DFT results

| compound | space group | functional | result |
|---|---|---|---|
| Tl2WF6 | P2_1/c, monoclinic | r²SCAN+U | magnetic polarization J 0.14 T |
| ZrSe2S | P2_1/m, monoclinic | r²SCAN+rVV10 | in-plane effective electron mass m*e,∥ 0.41 m_e; me* (DOS) 1.0 m_e; conduction band effective density of states Nc at 300 K 2.7e+19 cm⁻³; gap to the next-higher conduction band 0.20 eV; hole effective mass 0.52 m_e; in-plane hole effective mass 0.37 m_e |
| Y2AuZn16 | R3m, rhombohedral | r²SCAN | single-crystal elastic constant C11 177 GPa; single-crystal elastic constant C12 66.4 GPa; single-crystal elastic constant C13 52.8 GPa; single-crystal elastic constant C33 186 GPa; single-crystal elastic constant C44 51.7 GPa; single-crystal elastic constant C14 -3.3 GPa |
| TaRh2Au | Pmmn, orthorhombic | r²SCAN | absorptive part of the interband relative permittivity at 0.5 eV 47; absorptive part of the interband relative permittivity at 0.75 eV 54; absorptive part of the interband relative permittivity at 1 eV 46; absorptive part of the interband relative permittivity at 1.25 eV 34; absorptive part of the interband relative permittivity at 1.5 eV 30; absorptive part of the interband relative permittivity at 2 eV 28 |
| La4CTe2S | P2/m, monoclinic | r²SCAN+rVV10 | 5d orbital population per La atom (occupied states) 2.0; 4f orbital population per La atom (occupied states) 0.2; occupied La 4f band centre relative to EF -2.13 eV; 2p orbital population per C atom (occupied states) 3.2; occupied C 2p band centre relative to EF -1.45 eV; 5s orbital population per Te atom (occupied states) 1.6 |
| Nb2W | Fmmm | r²SCAN | calculated energy gap including spin-orbit interaction 0.00 eV |
| MnCuAl2 | P4/mmm, tetragonal | r²SCAN | absorptive part of the interband relative permittivity at 0.5 eV 25; absorptive part of the interband relative permittivity at 0.75 eV 19; absorptive part of the interband relative permittivity at 1 eV 12; absorptive part of the interband relative permittivity at 1.25 eV 9.9; absorptive part of the interband relative permittivity at 1.5 eV 12; absorptive part of the interband relative permittivity at 2 eV 18 |
| HfSbSe4 | C2/m, monoclinic | r²SCAN+rVV10 | total DOS at the Fermi energy calculated with SOC 0.34 per eV per atom |
| C12H14BiBr5N2 | P2_1/c, monoclinic | r²SCAN + SOC | r2SCAN band gap with spin-orbit coupling 1.51 eV |
| Ti5Ru4Zn | P4/mmm, tetragonal | r²SCAN | Bader partial charge averaged over Ti sites 1.40 e; Bader partial charge averaged over Ru sites -1.50 e; Bader partial charge averaged over Zn sites -0.99 e |
| Pd2Cu5Au2 | C2/m | r²SCAN | absorptive part of the interband relative permittivity at 0.5 eV 38; absorptive part of the interband relative permittivity at 0.75 eV 18; absorptive part of the interband relative permittivity at 1 eV 23; absorptive part of the interband relative permittivity at 1.25 eV 21; absorptive part of the interband relative permittivity at 1.5 eV 17; absorptive part of the interband relative permittivity at 2 eV 14 |
| NbV2Rh | Ama2, orthorhombic | r²SCAN | distance between the nearest niobium and vanadium atoms 2.43 Å; first-neighbor distance r(V–V) 2.44 Å; distance between the nearest vanadium and rhodium atoms 2.69 Å |